First-principles data

With r2SCAN, we obtain for P substituting for O (site 2 of 3) in strontium stannate (SrSnO3) [P2_1/m, no. 11] (1 out of 18) a calculated widest gap in the density of states around EF of 1.043 eV and a calculated HOMO-LUMO gap of 1.043 eV. As measured, undoped SrSnO3 (perovskite, Pnma) has an optical gap of 4.06 eV.

Calculations on Sn substituting for Mg in LiNbO3-type magnesium metatitanate [R3c, no. 161] (1 out of 8) with r2SCAN+rVV10 yield a calculated widest gap in the density of states around EF of 2.713 eV and a calculated HOMO-LUMO gap of 1.090 eV. In experiments on undoped MgTiO3 (R-3), the band gap is 3.7 eV (298 K).

Calculations on Pd substituting for Ni in LiZrNiIn [F-43m, no. 216] (1 out of 8) with HISS yield a calculated widest gap in the density of states around EF of 0.676 eV and a calculated HOMO-LUMO gap of 0.676 eV.

With r2SCAN, we obtain for Te substituting for As in Sr3AsSb [Pmmn, no. 59] (1 out of 6) a calculated widest gap in the density of states around EF of 1.119 eV and a calculated HOMO-LUMO gap of 0.000 eV.